crystal  space group  functional  result
CaAl5  P6/mmm  DFT (r2SCAN)  mean Bader charge (Ca) 1.35 e; mean Bader charge (Al) -0.27 e
PdCs2ClF3  Amm2  DFT (r2SCAN)  mean Bader charge (Cs) 0.91 e; mean Bader charge (Pd) 0.93 e; mean Bader charge (Cl) -0.58 e; mean Bader charge (F) -0.72 e
B2 AuMg  Pm-3m  DFT (r2SCAN)  mean Bader charge (Mg) 1.62 e; mean Bader charge (Au) -1.62 e
C13H12O2  P-1  r²SCAN+rVV10  mean Bader charge (C) 0.08 e; mean Bader charge (H) 0.11 e; mean Bader charge (O) -1.20 e